r²SCAN gives TiRuO4 [I41md] a largest local moment of 0.96 Bohr magnetons, a saturation magnetization of 0.00 T, a Fermi-level spin polarization magnitude of 0.0 % and an energetic preference for ferromagnetism over the lowest-lying alternative ordering of -128 meV per magnetic atom.

r²SCAN gives V4SeS3 [P-6m2] a largest local moment of 2.26 Bohr magnetons and a saturation magnetization of 0.00 T.

r2SCAN+U predicts that V2O3 [Pbcn] (remark: the magnetic order is undecided) has a largest local moment of 1.55 Bohr magnetons, a saturation magnetization of 0.95 T and an energetic preference for ferromagnetism over the lowest-lying alternative ordering of 0.0 meV per magnetic atom. Measurements on V2O3 (monoclinic) find an ordered moment of 1.2 μB (for V, low-temperature phase).

r²SCAN predicts that Fe8N7 [R-3m] has a largest local moment of 3.14 Bohr magnetons, a saturation magnetization of 0.00 T and a Fermi-level spin polarization magnitude of 0.0 %.

r²SCAN gives CaCuPt2O6 [Cmmm] a largest local moment of 0.57 Bohr magnetons, a saturation magnetization of 0.00 T and an energetic preference for ferromagnetism over the lowest-lying alternative ordering of -8 meV per magnetic atom.

GGA-PBE gives D019 WCo3 a largest local moment of 0.39 Bohr magnetons, a saturation magnetization of 0.23 T, a Fermi-level spin polarization magnitude of 46 % and an energetic preference for ferromagnetism over the lowest-lying alternative ordering of 8 meV per magnetic atom.

r2SCAN+U+rVV10 gives LuTiO3 [Pnma] a largest local moment of 0.68 Bohr magnetons, a saturation magnetization of 0.21 T and an energetic preference for ferromagnetism over the lowest-lying alternative ordering of 4 meV per magnetic atom.

r2SCAN+U gives KCr3O8 [C2/m] a largest local moment of 2.30 Bohr magnetons, a saturation magnetization of 0.00 T and an energetic preference for ferromagnetism over the lowest-lying alternative ordering of -6.2 meV per magnetic atom.

GGA-PBE predicts that EuMgPd [Pnma] has a largest local moment of 6.75 Bohr magnetons, a saturation magnetization of 1.15 T, a Fermi-level spin polarization magnitude of 43 % and an energetic preference for ferromagnetism over the lowest-lying alternative ordering of 2 meV per magnetic atom.

r²SCAN gives Na2MnO4 [Fd-3m] a largest local moment of 0.86 Bohr magnetons, a saturation magnetization of 0.14 T, a Fermi-level spin polarization magnitude of 100 % and an energetic preference for ferromagnetism over the lowest-lying alternative ordering of 26 meV per magnetic atom.

r²SCAN predicts that Na2MnIrO6 [R3] has a largest local moment of 2.42 Bohr magnetons and a saturation magnetization of 0.00 T.

GGA-PBE gives Rb3U3Se2S4 [C2/m] a largest local moment of 2.41 Bohr magnetons, a saturation magnetization of 0.30 T, a Fermi-level spin polarization magnitude of 100 % and an energetic preference for ferromagnetism over the lowest-lying alternative ordering of 0.0 meV per magnetic atom.

r²SCAN predicts that NiAl2S4 [P-3m1] (remark: the magnetic order is undecided) has a largest local moment of 1.45 Bohr magnetons, a saturation magnetization of 0.17 T and an energetic preference for ferromagnetism over the lowest-lying alternative ordering of 0.0 meV per magnetic atom.

r²SCAN predicts that RbMgMnSb2 [P4222] has a largest local moment of 4.12 Bohr magnetons, a saturation magnetization of 0.29 T, a Fermi-level spin polarization magnitude of 100 % and an energetic preference for ferromagnetism over the lowest-lying alternative ordering of 26 meV per magnetic atom.

r²SCAN predicts that MnRhTe [F-43m] has a largest local moment of 4.06 Bohr magnetons, a saturation magnetization of 0.83 T, a Fermi-level spin polarization magnitude of 65 % and an energetic preference for ferromagnetism over the lowest-lying alternative ordering of 22 meV per magnetic atom.

r²SCAN predicts that MnTi4N5 [P4/nmm] has a largest local moment of 3.49 Bohr magnetons, a saturation magnetization of 0.00 T, a Fermi-level spin polarization magnitude of 0.0 % and an energetic preference for ferromagnetism over the lowest-lying alternative ordering of -109 meV per magnetic atom.